Simulation summary

| Compound | Space group | System | Functional | Remark | Result |
|---|---|---|---|---|---|
| reaction Mo(CH2CHCH2)(Cp)* → Mo(Cp)* + CH2CHCH2* on Mo(111) | - | - | harmonic transition-state theory on optB88-vdW//rev-vdW-DF2 | the same calculation in rev-vdW-DF2 missed its lab check on barriers; an adsorbate's ring lies on the surface, and has nearly left its metal; the barrier may be too low, as DFT didn't follow the whole path | lg(k_fwd/s⁻¹) at 200 °C 10.0; lg(k_fwd/s⁻¹) at 300 °C 10.5; lg(k_fwd/s⁻¹) at 400 °C 10.9 |
| unsupported orthorhombic GeO₂(100) film (α-PbO₂ type, Pbcn, 6 cation layers) | - | indexed in a 4.3 × 5.3 × 4.8 Å basis, double-sided H₂O adsorption, 1 per side per 25 Å² cell | r2SCAN on r2SCAN+rVV10 geometries | not checked against measurements; sensitive to the arrangement of H | absolute electrostatic potential energy difference between the vacuum regions on either side of the slab 0.00 eV |
| Co on the Si site at the (101) twin boundary in MnP-type NiSi | - | solute coverage of 0.99 nm⁻² | LDA + Landauer transport | the same calculation in r2SCAN missed its lab check on pure metals' clean boundaries; a lower structure may exist; what a magnetic solute adds depends strongly on the functional; may not be converged | specific resistance for spin-up electrons 4.40 fΩ m²; spin-resolved specific resistance (spin down) 4.63 fΩ m² |
| hydroxylated monoclinic ZrO₂(001) surface (7.5 bridging OH/nm²) | - | surface Zr atom (bonded to 6 O, and to O of the adsorbate; 1.1 Å below the adsorbate-free surface's top heavy atom) beside the adsorbed product of the step O-H* + Ti(OiPr)4 → O-Ti(OiPr)3* + iPrOH, adsorption density 0.93 nm⁻² | HSE06 ΔSCF on r2SCAN+rVV10 geometries | its lab check passed, but had no case like this; its calibration, in a metal, may not carry over; the product may have lower forms; less sure for a transition metal in a compound | Zr 3d5/2 BE (vs. E_vac of the adsorbate-free surface, one-point calibration to experiment) 186.56 eV |
| 4H-carborundum | P6₃mc | Ag interstitial defect, 4H polytype, charge +1, atom: C with 4 Si at 1.82 to 2.07 Å and 1 Ag at 2.11 Å, 2.1 Å from the defect | r2SCAN ΔSCF | such values missed their lab check | C 1s XPS chemical shift vs. the equivalent site in the defect-free crystal 0.68 eV; C 1s core-level binding energy shift relative to the average over C sites in the perfect crystal 0.65 eV; initial-state contribution to the C 1s core-level shift relative to the same site in the perfect crystal 1.00 eV; screening contribution to the C 1s binding-energy shift with respect to the corresponding site in the pristine crystal -0.32 eV |
| Os2Al3 | I4/mmm | free-standing 1.18 nm diameter [110] nanowire, 35 atoms per repeat, as Al21Os14, 300 K, current along the wire | PBEsol on rescaled r2SCAN geometries | not checked against measurements; partly reconstructed from the ideal cut; its moments gain little, and may vanish with more k-points | conductance in the ballistic limit 4.57 G₀; specific ballistic conductance Gb/A 0.326 ×10¹⁵ S/m²; ballistic conductance per unit area relative to bulk 0.562; fraction of bulk conductivity at the same constant scattering time 0.225; G↑/(G↑ + G↓) in the ballistic limit (↑ = majority spin) 54 % |
| H₃O⁺-assisted cleavage of the Si–N bond of Si(NH₂)(OH)₂-NH₂ (a Si3N4 model cluster) by H₃PO₄ in water | - | microsolvated by 3 additional H2O, c(preassociated etchant) = 1 mol/L, associative path | ωB97M-V/SMD//B3LYP-D4 | this method missed its lab check; the change with temperature is unreliable; ωB97M-V's Si-N barriers are far below those from measured etch rates | effective activation Gibbs energy at 80 °C (maximum rise above the lowest preceding minimum, reactants included) 32.6 kJ mol⁻¹; log10 of the Eyring rate constant per bond (s⁻¹) at 80 °C and 1 M preassociated etchant 8.0; effective activation Gibbs energy at 160 °C (maximum rise above the lowest preceding minimum, reactants included) 30.8 kJ mol⁻¹; log10 of the Eyring rate constant per bond (s⁻¹) at 160 °C and 1 M preassociated etchant 9.2 |
| Ni(tmeda)(C2H5)Cl adsorbed on Ni(111) | - | tmeda: tetramethylethylenediamine | RPBE//rev-vdW-DF2 | the same calculation in rev-vdW-DF2 missed its lab check; some starts fell apart, so it may be short-lived | formation energy relative to Ni(s), CH₄(g), NH₃(g), HCl(g) and H₂(g) 9.55 eV |